formula, system, method, remark, result
"amorphous mixed oxide of indium, gallium and zinc in the atomic proportions 1:1:2", nearest metal to an H on metal at an O vacancy holding one H (charge +1), LAK on r²SCAN geometries, such values missed their lab check; a learned potential made the glass; some sites include a lasting rearrangement of the glass, max abs(C_Q) of ⁷¹Ga for 5 sites with Ga as that atom 18.1 MHz; 1σ scatter in the magnitude of C_Q(⁷¹Ga) over 5 sites occupied by Ga 2.4 MHz
amorphous indium gallium oxide with an atomic In:Ga ratio of 1:5, metal atom (of those within 4 Å) whose 1s level changes most at interstitial H (charge +1), LAK on r²SCAN geometries, such values missed their lab check; a learned potential made the glass; some sites include a lasting rearrangement of the glass, mean absolute ⁷¹Ga quadrupolar coupling constant C_Q over 7 sites where that atom is Ga 19.9 MHz; lower end of the range of unsigned ⁷¹Ga quadrupole couplings C_Q at 7 such gallium sites 15.0 MHz; max abs(C_Q) of ⁷¹Ga for 7 sites with Ga as that atom 25.1 MHz; 1σ scatter in the magnitude of C_Q(⁷¹Ga) over 7 sites occupied by Ga 3.6 MHz; size of the quadrupole coupling C_Q of ⁷¹Ga (mean over the 4 sites where it's bonded to 4 O) 19.9 MHz; size of the quadrupole coupling C_Q of ⁷¹Ga (mean over the 3 sites where it's bonded to 5 O) 19.9 MHz
amorphous InGaZnO4 generated with a cooling rate of 270 K/ps, nearest metal to an H on metal at an O vacancy holding two H (charge +2), HSE06 on r²SCAN geometries, such values missed their lab check; a learned potential made the glass; some sites include a lasting rearrangement of the glass, mean absolute ⁷¹Ga quadrupolar coupling constant C_Q over 5 sites where that atom is Ga 18.6 MHz; lower end of the range of unsigned ⁷¹Ga quadrupole couplings C_Q at 5 such gallium sites 10.7 MHz; max abs(C_Q) of ⁷¹Ga for 5 sites with Ga as that atom 28.7 MHz; 1σ scatter in the magnitude of C_Q(⁷¹Ga) over 5 sites occupied by Ga 6.6 MHz
amorphous indium gallium oxide with an atomic In:Ga ratio of 2:1, metal atom (of those within 4 Å) whose 1s level changes most at an O vacancy (charge +2), LAK on r²SCAN geometries, such values missed their lab check; a learned potential made the glass; some sites aren't minima in HSE06; some sites include a lasting rearrangement of the glass, mean absolute ⁷¹Ga quadrupolar coupling constant C_Q over 4 sites where that atom is Ga 19.4 MHz; lower end of the range of unsigned ⁷¹Ga quadrupole couplings C_Q at 4 such gallium sites 9.1 MHz; max abs(C_Q) of ⁷¹Ga for 4 sites with Ga as that atom 30.7 MHz; 1σ scatter in the magnitude of C_Q(⁷¹Ga) over 4 sites occupied by Ga 10.9 MHz